Formula; Theory; Remark; log10 of the backward rate constant in site⁻¹ s⁻¹ at 300 °C and unit coverages
dissociation of adsorbed AlHF into adsorbed AlF and H on Rh(111); harmonic transition-state theory on rev-vdW-DF2; this method missed its lab check on barriers; 12.5
SiI3CH2CHCH2* → SiI2CH2CHCH2* + I* on Co/Si-terminated CoSi(100); harmonic transition-state theory on rev-vdW-DF2; "this method missed its lab check on barriers; a pose with a barely broken bond is lower"; -2.4